Calculated properties

DD-r2SCANH with spin-orbit coupling gives Tl2CuVSe4 (P2/c) a DD-r2SCANH minimum direct gap minus fundamental gap of 0.26 eV.

DD-r2SCANH with spin-orbit coupling predicts that Zn5S3F4 (P-4m2) has a DD-r2SCANH minimum direct gap minus fundamental gap of 0.00 eV.

DD-r2SCANH with spin-orbit coupling gives Ga5Rh3GeO14 (R3, No. 146) a DD-r2SCANH minimum direct gap minus fundamental gap of 0.18 eV.

DD-r2SCANH with spin-orbit coupling gives barium pyroarsenate (C2/c, No. 15) a DD-r2SCANH minimum direct gap minus fundamental gap of 0.12 eV.

DD-r2SCANH predicts that magnesium boronitride (P6_3/mmc, No. 194) has a DD-r2SCANH minimum direct gap minus fundamental gap of 0.00 eV.

DD-r2SCANH with spin-orbit coupling predicts that Zn2Be3Te5 (Cmc2_1, No. 36) has a DD-r2SCANH minimum direct gap minus fundamental gap of 0.12 eV.

DD-r2SCANH with spin-orbit coupling predicts that Ba4Lu2ScHO7I2 (I4mm, No. 107) has a DD-r2SCANH minimum direct gap minus fundamental gap of 0.21 eV.

DD-r2SCANH with spin-orbit coupling predicts that LuCuO2 (P63/mmc) has a DD-r2SCANH minimum direct gap minus fundamental gap of 0.18 eV.

DD-r2SCANH with spin-orbit coupling gives BaPbScTaO6 (R3m) a DD-r2SCANH minimum direct gap minus fundamental gap of 0.25 eV.

DD-r2SCANH with spin-orbit coupling predicts that SrLa2TaS6Cl (P2_1, No. 4) has a DD-r2SCANH minimum direct gap minus fundamental gap of 0.02 eV.

DD-r2SCANH with spin-orbit coupling gives Ba2ZnTeO6 (Fm-3m) a DD-r2SCANH minimum direct gap minus fundamental gap of 0.00 eV.

DD-r2SCANH with spin-orbit coupling gives PtZnAl4As4 (I-4, No. 82) a DD-r2SCANH minimum direct gap minus fundamental gap of 0.00 eV.

DD-r2SCANH with spin-orbit coupling gives LiBaAlTe3 (Cmcm, No. 63) a DD-r2SCANH minimum direct gap minus fundamental gap of 0.05 eV.

DD-r2SCANH with spin-orbit coupling gives CsIn4As3Se2 (P-4m2) a DD-r2SCANH minimum direct gap minus fundamental gap of 0.00 eV.

DD-r2SCANH with spin-orbit coupling gives TaO(AsO4) (Pnma) a DD-r2SCANH minimum direct gap minus fundamental gap of 0.00 eV.

DD-r2SCANH with spin-orbit coupling predicts that KLiBaCaH6 (F-43m, No. 216) has a DD-r2SCANH minimum direct gap minus fundamental gap of 0.05 eV.